When substitutional strontium in bcc molybdenum (6.25% Sr doping) is calculated with TM, the DOS near EF (about ±0.4 eV) is 0.645 states/eV per atom. When Ru2AgAu3O10 (space group Pmm2) is calculated with r2SCAN+D3(BJ), the DOS near EF (about ±0.4 eV) is 0.159 states/eV per atom. When VW5Mo6 (space group Immm, orthorhombic) is calculated with hybrid DFT (HSE06), the DOS near EF (about ±0.4 eV) is 0.361 states/eV per atom. When Fe substituting for Ti (site 2 of 2) in D024 TiPt3 (space group P63/mmc) (1 in 8) is calculated with r2SCAN+rVV10, the DOS near EF (about ±0.4 eV) is 0.502 states/eV per atom, the near-EF spin polarization is -14.98 %, the M_tot per cell is 5.076 μ_B and the largest local magnetic moment (spin contribution) is 3.648 μ_B. When AuNiBi (space group F-43m) is calculated with LAK, the DOS near EF (about ±0.4 eV) is 0.480 states/eV per atom. When lead on the gallium site (next to 8 Ga and 4 Mn) in Mn2Ga3 (space group P4/m, tetragonal) (1 in every 18 substituted) is calculated with DFT (r2SCAN), the DOS near EF (about ±0.4 eV) is 0.483 states/eV per atom, the near-EF spin polarization is -16.23 %, the M_tot per cell is 40.11 μ_B and the largest local magnetic moment (spin contribution) is 3.669 μ_B. When Nb substituting for V in Ti3VC2P2 (space group P3m1) (1 in 4) is calculated with BEEF-vdW, the DOS near EF (about ±0.4 eV) is 0.463 states/eV per atom. We ran hybrid DFT (HSE06) on V3W5 (space group Im-3m, cubic) and found that its DOS near EF (about ±0.4 eV) is 0.502 states/eV per atom.